Simulation summary

La-Au-Ga compound LaAu$_{3}$Ga$_{3}$ (No. 59)
functional: r2SCAN meta-GGA
lanthanum 5d density of states at the Fermi energy per eV per lanthanum atom: 0.56
lanthanum 4f density of states at the Fermi energy per eV per lanthanum atom: 0.088
gold 5d density of states at the Fermi energy per eV per gold atom: 0.067
gallium 4s density of states at the Fermi energy per eV per gallium atom: 0.051
gallium 4p density of states at the Fermi energy per eV per gallium atom: 0.28

Nb-Al compound Nb$_{2}$Al$_{3}$ (No. 43)
functional: r2SCAN meta-GGA
niobium 4d density of states at the Fermi energy per eV per niobium atom: 1.04
aluminum 3p density of states at the Fermi energy per eV per aluminum atom: 0.14

La-Rh-Ga compound La$_{3}$Rh$_{3}$Ga$_{8}$ (No. 71)
functional: r2SCAN meta-GGA
lanthanum 5d density of states at the Fermi energy per eV per lanthanum atom: 0.61
lanthanum 4f density of states at the Fermi energy per eV per lanthanum atom: 0.086
rhodium 4d density of states at the Fermi energy per eV per rhodium atom: 0.72
gallium 4s density of states at the Fermi energy per eV per gallium atom: 0.028
gallium 4p density of states at the Fermi energy per eV per gallium atom: 0.43

Ba-Pd-Au compound Ba$_{4}$PdAu$_{2}$ (No. 12)
functional: r2SCAN meta-GGA
barium 5d density of states at the Fermi energy per eV per barium atom: 0.65
palladium 4d density of states at the Fermi energy per eV per palladium atom: 0.048
gold 5d density of states at the Fermi energy per eV per gold atom: 0.027

Mn-Ru-Ir compound MnRu$_{5}$Ir$_{6}$ (No. 65)
functional: r2SCAN meta-GGA
manganese 3d density of states at the Fermi energy per eV per manganese atom: 0.57
ruthenium 4d density of states at the Fermi energy per eV per ruthenium atom: 1.04
iridium 5d density of states at the Fermi energy per eV per iridium atom: 0.68

Sr-Ir-In-Sn compound Sr$_{2}$Ir$_{2}$InSn$_{3}$ (No. 8)
functional: r2SCAN meta-GGA
strontium 4d density of states at the Fermi energy per eV per strontium atom: 0.35
iridium 5d density of states at the Fermi energy per eV per iridium atom: 0.48
indium 5s density of states at the Fermi energy per eV per indium atom: 0.046
indium 5p density of states at the Fermi energy per eV per indium atom: 0.35
tin 5s density of states at the Fermi energy per eV per tin atom: 0.041
tin 5p density of states at the Fermi energy per eV per tin atom: 0.35

Ca$_{3}$In$_{4}$Ge$_{2}$ (calcium indium germanide) (No. 189)
functional: r2SCAN meta-GGA
calcium 3d density of states at the Fermi energy per eV per calcium atom: 0.30
indium 5s density of states at the Fermi energy per eV per indium atom: 0.12
indium 5p density of states at the Fermi energy per eV per indium atom: 0.29
germanium 4s density of states at the Fermi energy per eV per germanium atom: 0.078
germanium 4p density of states at the Fermi energy per eV per germanium atom: 0.28

La-Au-In compound La$_{2}$Au$_{3}$In (No. 69)
functional: r2SCAN meta-GGA
lanthanum 5d density of states at the Fermi energy per eV per lanthanum atom: 0.94
lanthanum 4f density of states at the Fermi energy per eV per lanthanum atom: 0.14
gold 5d density of states at the Fermi energy per eV per gold atom: 0.065
indium 5s density of states at the Fermi energy per eV per indium atom: 0.041
indium 5p density of states at the Fermi energy per eV per indium atom: 0.81

Ba5Sr2Au4 (C2/m)
functional: r2SCAN meta-GGA
barium 5d density of states at the Fermi energy per eV per barium atom: 0.89
strontium 4d density of states at the Fermi energy per eV per strontium atom: 0.62
gold 5d density of states at the Fermi energy per eV per gold atom: 0.033

GaNSiY$_{4}$ (No. 63)
functional: r2SCAN meta-GGA
yttrium 4d density of states at the Fermi energy per eV per yttrium atom: 0.16
gallium 4s density of states at the Fermi energy per eV per gallium atom: 0.005
gallium 4p density of states at the Fermi energy per eV per gallium atom: 0.12
silicon 3p density of states at the Fermi energy per eV per silicon atom: 0.037
nitrogen 2p density of states at the Fermi energy per eV per nitrogen atom: 0.012

Y-Mg-Sn compound YMg$_{2}$Sn$_{2}$ (No. 123)
functional: r2SCAN meta-GGA
yttrium 4d density of states at the Fermi energy per eV per yttrium atom: 0.69
tin 5s density of states at the Fermi energy per eV per tin atom: 0.059
tin 5p density of states at the Fermi energy per eV per tin atom: 0.33

Ba-Au-Ga compound BaAu$_{2}$Ga$_{6}$ (No. 123)
functional: r2SCAN meta-GGA
barium 5d density of states at the Fermi energy per eV per barium atom: 0.36
gold 5d density of states at the Fermi energy per eV per gold atom: 0.098
gallium 4s density of states at the Fermi energy per eV per gallium atom: 0.076
gallium 4p density of states at the Fermi energy per eV per gallium atom: 0.25

Sc$_{3}$CuSe (scandium copper selenide) (No. 63)
functional: r2SCAN meta-GGA
scandium 3d density of states at the Fermi energy per eV per scandium atom: 0.77
copper 3d density of states at the Fermi energy per eV per copper atom: 0.072
selenium 4p density of states at the Fermi energy per eV per selenium atom: 0.035

Ca-Pt-In compound CaPtIn$_{4}$ (No. 63)
functional: r2SCAN meta-GGA
calcium 3d density of states at the Fermi energy per eV per calcium atom: 0.26
platinum 5d density of states at the Fermi energy per eV per platinum atom: 0.17
indium 5s density of states at the Fermi energy per eV per indium atom: 0.056
indium 5p density of states at the Fermi energy per eV per indium atom: 0.27

MgAg2Zn (I-4m2)
functional: r2SCAN meta-GGA
silver 4d density of states at the Fermi energy per eV per silver atom: 0.024
zinc 3d density of states at the Fermi energy per eV per zinc atom: 0.004

Au-Sn-Bi compound Au$_{3}$Sn$_{2}$Bi$_{3}$ (No. 63)
functional: r²SCAN+rVV10
gold 5d density of states at the Fermi energy per eV per gold atom: 0.088
tin 5s density of states at the Fermi energy per eV per tin atom: 0.086
tin 5p density of states at the Fermi energy per eV per tin atom: 0.36
bismuth 6s density of states at the Fermi energy per eV per bismuth atom: 0.025
bismuth 6p density of states at the Fermi energy per eV per bismuth atom: 0.50

Ca-Ag-Al compound CaAg$_{2}$Al$_{2}$ (No. 139)
functional: r2SCAN meta-GGA
calcium 3d density of states at the Fermi energy per eV per calcium atom: 0.49
silver 4d density of states at the Fermi energy per eV per silver atom: 0.076
aluminum 3p density of states at the Fermi energy per eV per aluminum atom: 0.59

Mg-Pt-Ga compound Mg$_{3}$PtGa$_{3}$ (No. 12)
functional: r2SCAN meta-GGA
platinum 5d density of states at the Fermi energy per eV per platinum atom: 0.14
gallium 4s density of states at the Fermi energy per eV per gallium atom: 0.054
gallium 4p density of states at the Fermi energy per eV per gallium atom: 0.37

Y-Ir-Ag compound Y$_{4}$IrAg$_{3}$ (No. 123)
functional: r2SCAN meta-GGA
yttrium 4d density of states at the Fermi energy per eV per yttrium atom: 0.77
iridium 5d density of states at the Fermi energy per eV per iridium atom: 0.59
silver 4d density of states at the Fermi energy per eV per silver atom: 0.067

Pt$_{6}$In$_{5}$B$_{2}$ (platinum indium boride) (No. 189)
functional: r2SCAN meta-GGA
platinum 5d density of states at the Fermi energy per eV per platinum atom: 0.15
indium 5s density of states at the Fermi energy per eV per indium atom: 0.061
indium 5p density of states at the Fermi energy per eV per indium atom: 0.21
boron 2p density of states at the Fermi energy per eV per boron atom: 0.11

AlCuMg$_{3}$PdY$_{3}$ (No. 174)
functional: r2SCAN meta-GGA
yttrium 4d density of states at the Fermi energy per eV per yttrium atom: 1.43
palladium 4d density of states at the Fermi energy per eV per palladium atom: 0.12
copper 3d density of states at the Fermi energy per eV per copper atom: 0.091
aluminum 3p density of states at the Fermi energy per eV per aluminum atom: 0.66

PtSbTe (No. 31)
functional: r²SCAN+rVV10
platinum 5d density of states at the Fermi energy per eV per platinum atom: 0.48
antimony 5s density of states at the Fermi energy per eV per antimony atom: 0.14
antimony 5p density of states at the Fermi energy per eV per antimony atom: 0.35
tellurium 5s density of states at the Fermi energy per eV per tellurium atom: 0.063
tellurium 5p density of states at the Fermi energy per eV per tellurium atom: 0.45

Zr-Zn compound Zr$_{3}$Zn$_{2}$ (No. 123)
functional: r2SCAN meta-GGA
zirconium 4d density of states at the Fermi energy per eV per zirconium atom: 0.71
zinc 3d density of states at the Fermi energy per eV per zinc atom: 0.008

La$_{2}$CoP (lanthanum cobalt phosphide) (No. 38)
functional: r2SCAN meta-GGA
lanthanum 5d density of states at the Fermi energy per eV per lanthanum atom: 0.51
lanthanum 4f density of states at the Fermi energy per eV per lanthanum atom: 0.062
cobalt 3d density of states at the Fermi energy per eV per cobalt atom: 0.41
phosphorus 3p density of states at the Fermi energy per eV per phosphorus atom: 0.062